Hg2Zn2SeTe3 (space group R3m) by PET-OMAD-S (machine-learned potential) => lowest optical phonon at the zone centre (negative if imaginary) 18.36 cm⁻¹
tetragonal perovskite lead titanate by DFT-PBEsol => lowest optical phonon at the zone centre (negative if imaginary) 89.40 cm⁻¹
LiCdPO4 (space group I-4), -1.6% isotropic strain within the (110) plane by DFT-PBE => lowest optical phonon at the zone centre (negative if imaginary) 128.8 cm⁻¹, mean electronic relative permittivity 2.791, long-wavelength refractive index (mean over directions) 1.671
Sb4S3Se3 (space group P2/m) by PET-OMAD-S+D3(BJ) (machine-learned potential) => lowest optical phonon at the zone centre (negative if imaginary) 46.06 cm⁻¹
wurtzite aluminum arsenide, strained +3% in shear between [0001] and [11-20] by DFT (LDA) => lowest optical phonon at the zone centre (negative if imaginary) 67.70 cm⁻¹, mean electronic relative permittivity 9.504; vs expt.: unstrained AlAs (zincblende, F-43m): electronic permittivity = 8.16
Si5Ge3 (space group P-43m), -0.75% uniaxial strain along [110] by Tersoff (force field) => lowest optical phonon at the zone centre (negative if imaginary) 177.3 cm⁻¹
La2TiInO6 (space group P4/mmm) by MACE-MPA-0 (machine-learned potential) => lowest optical phonon at the zone centre (negative if imaginary) -158.0 cm⁻¹
Bi2GaInS6 (space group P-6m2) by MACE-MPA-0 (machine-learned potential) => lowest optical phonon at the zone centre (negative if imaginary) -84.56 cm⁻¹
InFeCrO4 (space group R3m) by PET-OMat-S (machine-learned potential) => lowest optical phonon at the zone centre (negative if imaginary) 84.80 cm⁻¹
Ga4PN3 (space group P-43m) by PET-OMat-S (machine-learned potential) => lowest optical phonon at the zone centre (negative if imaginary) 149.6 cm⁻¹
H2FeO2, sheet by DFT (LDA) => lowest optical phonon at the zone centre (negative if imaginary) 252.0 cm⁻¹
Mg3Cd2Zn3Te8 (space group Cmm2) by PET-OMat-S (machine-learned potential) => lowest optical phonon at the zone centre (negative if imaginary) 36.72 cm⁻¹
CsRbH2 (space group P4/mmm) by DFT-PBE => lowest optical phonon at the zone centre (negative if imaginary) 44.48 cm⁻¹, mean electronic relative permittivity 2.916, long-wavelength refractive index (mean over directions) 1.708, birefringence (extraordinary less ordinary index) -0.006
Sn3Ge3Si4 (space group Imm2) by MACE-MPA-0 (machine-learned potential) => lowest optical phonon at the zone centre (negative if imaginary) 33.88 cm⁻¹
SnGe3Si8 (space group P3m1) by SevenNet-l3i5 (machine-learned potential) => lowest optical phonon at the zone centre (negative if imaginary) 46.80 cm⁻¹
cubic silver phosphate by DFT-r2SCAN => lowest optical phonon at the zone centre (negative if imaginary) -35.93 cm⁻¹
LuInGa2O6 (space group Cm) by MACE-MPA-0 (machine-learned potential) => lowest optical phonon at the zone centre (negative if imaginary) 78.00 cm⁻¹
hcp silver (space group P6_3/mmc), +0.5% uniaxial strain parallel to [0001] by PET-OMAD-S (machine-learned potential) => lowest optical phonon at the zone centre (negative if imaginary) 77.25 cm⁻¹
CaTiO3 (space group Pm-3m) by DFT-PBEsol => lowest optical phonon at the zone centre (negative if imaginary) -143.9 cm⁻¹
L10 TiGa (space group P4/mmm), -1.2% uniaxial strain along [001] by DFT-PBEsol => lowest optical phonon at the zone centre (negative if imaginary) 204.0 cm⁻¹
Mg2PdZn (space group P4/mmm), -1% uniaxial strain parallel to [110] by DFT-PBE => lowest optical phonon at the zone centre (negative if imaginary) 99.71 cm⁻¹
Li2CdGeSe4 (space group I-42m) by SevenNet-l3i5+D3(BJ) (machine-learned potential) => lowest optical phonon at the zone centre (negative if imaginary) 43.01 cm⁻¹
GaLuO3 (space group R-3) by r2SCAN+D4 => lowest optical phonon at the zone centre (negative if imaginary) 124.5 cm⁻¹
YMnAl (space group P4/nmm), at the lattice parameters of YMnSi by DFT-PBEsol => lowest optical phonon at the zone centre (negative if imaginary) 111.2 cm⁻¹
Al2S3 (aluminum sulfide) (space group R-3c), ε_biax = +3% in the (0001) plane, all other strains zero by DFT-PBE => lowest optical phonon at the zone centre (negative if imaginary) 155.3 cm⁻¹
Mg2N2O7 (space group C2/m) by MACE-MPA-0+D3(BJ) (machine-learned potential) => lowest optical phonon at the zone centre (negative if imaginary) -600.7 cm⁻¹
PbSi2Ge3 (space group I-4m2), at the lattice parameters of SnSi2Ge3 by MACE-MPA-0 (machine-learned potential) => lowest optical phonon at the zone centre (negative if imaginary) 54.85 cm⁻¹
SnGeSeTe (space group R3m) by rVV10 => lowest optical phonon at the zone centre (negative if imaginary) 57.83 cm⁻¹
CuSn4 (space group Ccce) by DFT-PBEsol => lowest optical phonon at the zone centre (negative if imaginary) 35.13 cm⁻¹
CdZn3O4 (space group P3m1) by DFT-PBE => lowest optical phonon at the zone centre (negative if imaginary) 46.37 cm⁻¹
Li2AgHF2 (space group P-3m1) by DFT-PBEsol => lowest optical phonon at the zone centre (negative if imaginary) 41.29 cm⁻¹
AgTaS3 (space group R3c) by MACE-MPA-0 (machine-learned potential) => lowest optical phonon at the zone centre (negative if imaginary) 30.85 cm⁻¹